Calculated properties

crystal & space group & functional & remark & energy of mixing from Cs2CdCl4 and Cs2CdF4 in the I4/mmm structure [meV/atom] \\
\hline
Cs2CdCl3F & I4mm & SevenNet-l3i5 (machine-learned potential) & doubtful: the cell and its end members may not have kept one structure & 46.14 \\